DFT results

Ta4Cr2C3 [P3m1], Hf substituting for Ta (site 4 of 4), 1 in 16
functional: WC
DOS near EF (about ±0.4 eV): 0.465 states/eV per atom

rhombohedral Au2GeSb [R-3m, No. 166], (11-20) surface, 4.0 Å thick
functional: SCAN+rVV10
DOS near EF (about ±0.2 eV): 0.396 states/eV per atom

cubic CaLa2O4 [Fd-3m, No. 227]
functional: HSE06
calculated widest gap in the density of states around EF: 5.287 eV
calculated occupied-unoccupied gap: 5.287 eV

CoPt5, (110)-cut slab, ~8 Å thick ({100} of the parent cubic lattice)
functional: LDA
workfunction: 5.60 eV

Cd9Se3Te5S [P31m], middle pair
functional: r2SCAN
E(pair) − E(isolated defects): -0.068 eV

orthorhombic Sn7Ge2Si5 [Imm2, No. 44]
functional: WC
DOS near EF (about ±0.4 eV): 0.131 states/eV per atom

orthorhombic Nb14RuPt [Cmmm, No. 65], neutral Nb vacancy defect (site 6 of 6), 32-atom supercell, referenced to the pure elements
functional: HSE06
remark: doubtful: it includes the strain energy of another functional's geometry
energy of formation: 3.46 eV

triclinic NiPtSe4 [P1, No. 1]
functional: rVV10
V/N: 20.4 Å3/atom

trigonal HgSbP [P3m1, No. 156], Si atom occupying a P lattice site, 1 out of 24
functional: GAM
remark: doubtful: it includes the strain energy of another functional's geometry
ΔE_sub: 0.23 eV

rhombohedral Ca3V2O8 [R-3m, No. 166]
functional: MN12-SX
median energy of optical excitations: 9.437 eV

CdS [R3m]
functional: r2SCAN
unit-cell parameter a: 4.161 Å
c lattice constant: 30.48 Å

trigonal In2Ga2S3Te [P3m1, No. 156], neutral In vacancy defect (site 1 of 2), calculated in a cell of 32 atoms
functional: DSH
calculated occupied-unoccupied gap: 0.000 eV
largest atomic spin magnetic moment: 0.118 Bohr magnetons